First-principles data

At the hybrid DFT (HSE06) level, W_Si in diamond cubic Si (charge 0, spin 1, about Td symmetry, nucleus: Si with 3 Si at 2.36 Å and 1 W at 2.45 Å, 2.45 Å from the atom with the most spin, mean of 4 alike) shows a net spin on the atom (in its Voronoi cell) of 0.021 electrons, a net s spin on the atom (in its PAW sphere) of -0.008 electrons, a net p spin on the atom (in its PAW sphere) of -0.026 electrons and a net d spin on the atom (in its PAW sphere) of 0.012 electrons.
According to hybrid DFT (HSE06), the Al_Hf–V_O center in ordered Hf₀.₅Zr₀.₅O₂ in Pc, no. 7 (polar orthorhombic phase, Hf and Zr in alternate (001) planes, charge 0, spin 1/2, on the O site with 2 Hf and 2 Zr at a mean 2.19 Å, about C1 symmetry, nucleus: Hf with 6 O at 2.03 to 2.21 Å, with the most spin) has a net spin on the atom (in its Voronoi cell) of 0.263 electrons, a net s spin on the atom (in its PAW sphere) of 0.004 electrons, a net p spin on the atom (in its PAW sphere) of 0.006 electrons and a net d spin on the atom (in its PAW sphere) of 0.132 electrons.
According to DD-PBE0 on HSE06 geometries, Cr on Si's site in 4H-SiC in P63mc (4H polytype, charge +1, spin 1/2, on the hexagonal site of Si, about C1 symmetry, nucleus: Cr with 4 C at 1.89 to 1.90 Å, part of the defect and with the most spin) has a net spin on the atom (in its Voronoi cell) of 1.159 electrons.
At the r2SCAN on HSE06 geometries level, interstitial Ti in beta-Si3N4 in P63/m (charge +1, spin 3/2, about S6 symmetry, nucleus: Si with 4 N at 1.71 to 1.76 Å, 2.82 Å from the atom with the most spin, mean of 6 alike) shows a net spin on the atom (in its Voronoi cell) of 0.029 electrons.
At the PBEsol on HSE06 geometries level, the V_Si–Hᵢ center in zinc-blende Si₀.₅Ge₀.₅ (an ordered alloy, charge -1, spin 1, about C3v symmetry, nucleus: Si with 4 Ge at 2.40 Å, 2.4 Å from the atom with the most spin, mean of 3 alike) shows a net spin on the atom (in its Voronoi cell) of 0.028 electrons.
At the hybrid DFT (HSE06) level, the N_As–V_As center in cubic GaAs (charge 0, spin 1/2, about C1 symmetry, nucleus: Ga with 1 N at 2.04 Å and 3 As at 2.49 to 2.50 Å, 3.41 Å from the atom with the most spin) (remark: this charge is never the stable one) shows a net spin on the atom (in its Voronoi cell) of 0.015 electrons, a net s spin on the atom (in its PAW sphere) of 0.006 electrons, a net p spin on the atom (in its PAW sphere) of 0.009 electrons and a net d spin on the atom (in its PAW sphere) of 0.002 electrons.
At the DD-PBE0 on HSE06 geometries level, the B_Si–V_N center in Si₂N₂O in Cmc2₁, no. 36 (charge -1, spin 1/2, about C1 symmetry, nucleus: Si with 1 O at 1.65 Å, 2 N at 1.74 to 1.77 Å and 1 Si at 2.48 Å, 3.43 Å from the atom with the most spin) (remark: this charge is never the stable one) shows a net spin on the atom (in its Voronoi cell) of 0.172 electrons.
At the hybrid DFT (HSE06) level, the Ge_Si–Fᵢ center in α-quartz SiO₂ in P3₂21, no. 154 (charge 0, spin 1/2, about C1 symmetry, nucleus: Si with 4 O at 1.61 to 1.62 Å, 4.29 Å from the atom with the most spin) (remark: HSE06, which gave the structure, may spread the hole too far) shows a net spin on the atom (in its Voronoi cell) of 0.000 electrons.